Computed values

Task: estimate the r²SCAN result for Cu3Th (space group P6_3/mmc).
Answer: ρ_calc 9.83 g cm⁻³, decomposition energy (negative if stable) 76 meV per atom, E_coh 4.49 eV per atom and total DOS at the Fermi energy 0.48 per eV per atom

Task: estimate the r²SCAN result for the (0001) surface of Sr5Ta4O15 (space group P-3m1).
Answer: surface energy σ 0.95 J/m²

Task: estimate the r2SCAN+U, with PBEsol+U's ε∞ result for delafossite cuprous ferrite (space group R-3m).
Answer: ε_s 17.1

Q: What does HSE06 with independent particles give for Gd2H4S (space group R-3m)?
A: The independent-particle optical dielectric constant from the HSE06 band structure is 6.46 and the HSE06 absorption coefficient at 193 nm is 115.95 per μm.

Q: What does r²SCAN give for NiMoTi3 (space group Cmcm)?
A: The ⟨ε_2^inter⟩ (λ = 800–2500 nm) is 60.9, the average C_abs/V of a small sphere in water (λ = 700–1350 nm) is 3.3 μm² per μm³ and the average C_abs/V of a small sphere in water (λ = 400–700 nm) is 10.4 μm² per μm³.

Task: estimate the r2SCAN with the coupling to phonons result for RuSc3Si3 (space group Pnma).
Answer: γ (r2SCAN, with SOC correction if any) 11.96 mJ/(mol K²)

Q: What does r2SCAN+U give for O'3-sodium nickelate?
A: The phonon mean free path at 50% cumulative lattice thermal conductivity at 300 K (BTE, r2SCAN+U) is 18.6 nm and the four-phonon scattering fraction for heat-carrying modes at 300 K from the Boltzmann transport equation with r2SCAN+U is 8.0 %.

Task: estimate the r2SCAN+U result for Fe6Ti4O15 (space group P-1).
Answer: calculated minimum direct energy gap 1.44 eV

Q: What does HSE06, on the structure from r2SCAN give for gadolinium indate (space group P6_3cm)?
A: The electronic contribution to the dielectric constant is 3.91.

Task: estimate the r2SCAN+rVV10 result for Ba2GaGeN (space group P21/m).
Answer: r2SCAN phonon thermal conductivity in the a direction at 300 K from Boltzmann transport theory 2.30 W/m-K, lattice thermal conductivity along the b axis at 300 K (BTE, r2SCAN) 3.86 W/m-K, c-axis lattice thermal conductivity at 300 K from the Boltzmann transport equation with r2SCAN 2.03 W/m-K, κ-weighted median phonon MFP (r2SCAN, BTE, 300 K) 33.8 nm, average LTC at 300 K excluding isotope scattering, from r2SCAN Boltzmann transport calculations 2.81 W/m-K and proportion of heat-carrying phonon scattering due to four-phonon interactions in an r2SCAN BTE calculation at 300 K 7.7 %

Task: estimate the AMSET without the carriers' screening of phonons (r2SCAN's bands fitted to HSE06's, with spin-orbit coupling) result for RbSbBrF3 (space group P-1).
Answer: fraction of hole scattering due to polar phonons in the pure crystal at 600 K 95 %, p-type power factor anisotropy at 600 K (AMSET, best-axis peak over worst-axis value at the same doping) 41.5, AMSET best-axis power factor S²σ at optimal hole doping at 600 K 1.2 μW/(cm K²), hole conductivity σ_p from AMSET (10¹⁹ holes/cm³, 600 K) 0.00 S/cm and μ_h (p = 10¹⁹ cm⁻³, 600 K, AMSET) 0.0 cm2/V·s

Q: What does Boltzmann equation in the hybrid HSE06 give for Sn4Al2O11 (space group P-1) (temperature: 300)?
A: The mean phonon thermal conductivity at 300 K from Boltzmann transport with the HSE06 hybrid functional is 15.16 W/m-K, the κ_L along the lowest-κ direction at 300 K (HSE06, BTE) is 11.62 W/m-K, the κ_ph anisotropy ratio (max/min, 300 K, HSE06-BTE) is 1.48, the HSE06-BTE average phonon linewidth normalized by frequency at 300 K is 0.90 % and the proportion of lattice thermal conductivity due to interband phonon tunnelling at 300 K (Boltzmann transport, HSE06) is 2.00 %.